Simulation summary

ZrO<sub>2</sub> (zirconium(IV) oxide) in Pca2<sub>1</sub> / r²SCAN / lowest Γ-point phonon frequency excluding acoustic modes (imaginary reported as negative): 121.2 cm-1 / Tr(κ<sub>L</sub>)/3 at 300 K: 8.847 W m⁻¹ K⁻¹ / isotropic average of the lattice thermal conductivity tensor at 300 K in the absence of isotopic disorder: 8.923 W m⁻¹ K⁻¹ [experiment: ZrO2 (fluorite, Fm-3m): thermal conductivity 2.1 W/(m K)]
MnRh in Pm-3m, +2.4% biaxial strain in the (110) plane / GGA-PBEsol / lowest Γ-point phonon frequency excluding acoustic modes (imaginary reported as negative): 198.8 cm-1
Al<sub>2</sub>SnSe in I-42d, fixed Al<sub>2</sub>SnTe cell / r²SCAN / lowest Γ-point phonon frequency excluding acoustic modes (imaginary reported as negative): 78.95 cm-1
Na<sub>2</sub>MgHgF<sub>6</sub> in R3 / r²SCAN / lowest Γ-point phonon frequency excluding acoustic modes (imaginary reported as negative): 104.6 cm-1 / ⟨ε<sub>∞</sub>⟩: 2.213 / direction-averaged n(0): 1.488 / birefringence Δn (n<sub>e</sub> − n<sub>o</sub>): -0.005